monoclinic CrF₂ (space group P2₁/c); hybrid DFT (HSE06); total magnetic moment per atom: 0.0 μB per atom
monoclinic HgPt₂Se₂S₂ (space group P2/m); r2SCAN+rVV10; total magnetic moment per atom: 0.0 μB per atom
monoclinic LiMg₃HgAuAl₂O₈ (space group P2/m); r2SCAN+rVV10; total magnetic moment per atom: 0.0 μB per atom
tetragonal Sr₁₆Al₈Ta₃Nb₅O₄₈ (space group P4/mmm); hybrid DFT (HSE06); total magnetic moment per atom: 0.0 μB per atom
Cs2Au3 (space group Immm); r2SCAN+rVV10; total magnetic moment per atom: 0.0 μB per atom
tetragonal Pt₂OS (space group P-4m2); DFT (r2SCAN); total magnetic moment per atom: 0.0 μB per atom
Zr8N7 (space group Fm-3m); DFT (r2SCAN); total magnetic moment per atom: 0.0 μB per atom
NaMg2Bi2 (space group P-3m1); r2SCAN+rVV10; total magnetic moment per atom: 0.0 μB per atom